DFT results

Formula  Symmetry  System  Method  Result
MnNiPt<sub>6</sub>  P4/mmm, no. 123  -  DFT (r2SCAN)  distance between the nearest nickel and platinum atoms 2.73 angstrom; first-neighbor distance r(Pt–Pt) 2.73 angstrom; distance between the nearest manganese and platinum atoms 2.74 angstrom
Sr<sub>2</sub>UNpS<sub>6</sub>  P2<sub>1</sub>/c, no. 14  Np-237 Moessbauer spectrometry  r2SCAN+rVV10  isomer shift (IS) at the Np site relative to NpAl<sub>2</sub> -4 mm/s
BaMn<sub>2</sub>F<sub>6</sub>  P-31m, no. 162  -  r2SCAN+U  modulus of the manganese nuclear quadrupole coupling e²Qq/h 7.18 MHz; highest Mn NQR frequency 2.15 MHz; main component V<sub>zz</sub> of the EFG tensor at F -3.39 ×10²¹ V/m²; (V<sub>xx</sub> − V<sub>yy</sub>)/V<sub>zz</sub> at the F site 0.44
AcCoGeH  P4/nmm, no. 129  -  DFT (r2SCAN)  average Bader charge of Ac 1.79 e; average Bader charge of Co -0.25 e; average Bader charge of Ge -0.80 e; average Bader charge of H -0.74 e